| Formula | Symmetry | Case | Method | Remark | Result |
|---|---|---|---|---|---|
| Ti2CoNiSi2 | Pmc21 | - | DFT-PBEsol | doubtful: the average over energy may be far from the value at the Fermi level itself, and can even change the other way | average DOS within approximately ±0.4 eV of the Fermi level 0.726 states/eV per atom |
| trigonal BiSb₅Se₂Te₇ | P3m1, No. 156 | S-on-Se substitution (3-fold site), on 1 of 6 sublattice sites | optB88-vdW | doubtful: it includes the strain energy of another functional's geometry | substitutional energy -0.1 eV |